| Formula | Symmetry | System | Theory | Remark | Result |
|---|---|---|---|---|---|
| cubic VB | Fm-3m | - | DFT-LDA | - | elastic constant C44 109.8 GPa; Poisson's ratio (Hill average) 0.247; longitudinal speed of sound in a polycrystal 9.280 km/s; transverse speed of sound in a polycrystal 5.378 km/s; elastic Debye temperature 843.5 K |
| cubic MnFePtAl | F-43m | - | DFT (PBEsol) | - | volume 12.7 Å³/atom |
| trigonal Sn3TeSe5 | P3m1 | - | PBE+D3(BJ) | - | density of states within about 0.2 eV of the Fermi level 0.188 states/eV per atom |
| hexagonal TaCo6Ge6 | P6/mmm | - | rev-vdW-DF2 | - | density of states within about 0.4 eV of the Fermi level 0.722 states/eV per atom |
| tetragonal LaIrSi3 | I4mm | - | SCAN | - | density of states within about 0.2 eV of the Fermi level 0.299 states/eV per atom |
| 2H-CuInO2 | P63/mmc | - | revPBE | - | computed band gap 0.42 eV |
| monoclinic Li2IrO3 | C2/m | - | DFT-LDA | - | net moment 0.17 μB/atom |
| GeSi3 | P-4m2 | +2% biaxial strain in the (100) plane | DFT (PBE) | - | volume 22.0 Å³/atom |
| tetragonal ordered Ba0.5Ca0.5MnO3 | P4/mmm | - | CHGNet 0.3.0 (machine-learned potential) | not the ground state | volume 12.0 Å³/atom |
| trigonal TaCoCr | P3m1 | - | DFT (PBE) | - | density 11.58 g/cm³; mean distance to the nearest neighbour 2.589 Å; lattice constant a 4.216 Å; lattice constant c 2.719 Å; mean distance from the Cr site to its 8 nearest neighbours 2.632 Å |
| BaSrF2Cl2 | Imma | -1% uniaxial strain along [010] | PBE+D3(BJ) | - | volume 21.7 Å³/atom |
| trigonal TaSi5C6 | P3m1 | biaxially strained by -1.6% in the (11-20) plane | DFT-LDA | - | density of states within about 0.4 eV of the Fermi level 0.183 states/eV per atom |
| hexagonal WN | P-6m2 | - | DFT (PBEsol) | - | density of states within about 0.2 eV of the Fermi level 0.489 states/eV per atom; mean Fermi velocity 7.364 10⁵ m/s |
| trigonal VPt3Se8 | P-3m1 | - | PBE+D3(BJ) | - | volume 20.0 Å³/atom |
| monoclinic AgInCuSn | Pm | biaxially strained by -1.2% in the (001) plane | DFT (PBEsol) | - | lattice constant a 5.375 Å; lattice constant b 4.145 Å; lattice constant c 6.825 Å; density 8.845 g/cm³; mean distance to the nearest neighbour 2.686 Å; shortest distance from In to its first shell of neighbours 2.706 Å |
| tetragonal TiTaAl6 | P4/mmm | - | PET-OMat-S (machine-learned potential) | - | volume 15.9 Å³/atom |